Calculated properties

According to ωB97M-V//r2SCAN+rVV10, the reaction O-[C5H13O2Si]* + Ru(EtCp)2 → O-Ru(EtCp)* + [C5H13O2Si]EtCp (Ru(EtCp)2 = bis(ethylcyclopentadienyl)ruthenium) at a full inhibitor layer of trimethoxy(propyl)silane (bound by Si(nPr)(OMe)3 + H* → SiC5H13O2* + CH4O; 2.8 per nm²) on amorphous SiO2 film surface with an areal OH density of 4.1/nm² (surface cell area 1.45 nm²) (remark: not checked against measurements; from a constrained structure, not a true saddle; one patch of a glass that a learned potential made; the slab has a lower form) has an E_TS − E(separated reactants) of 4.97 eV and a barrier height measured from the adsorbed state of 5.70 eV.

According to optB88-vdW//r2SCAN+rVV10, the reaction HfCpCl3 → Hf(C5H5)Cl2* + Cl* (HfCpCl3 = trichloro(cyclopentadienyl)hafnium) at a full inhibitor layer of acetylacetone (enol) (bound by Hacac → C5H7O2* + ½ H2; 2.7 per nm²) on bare W(110) slab (surface cell area 1.48 nm²) (remark: not checked against measurements; from a constrained structure, not a true saddle) has an E_TS − E(separated reactants) of 1.12 eV and a barrier height measured from the adsorbed state of 1.79 eV.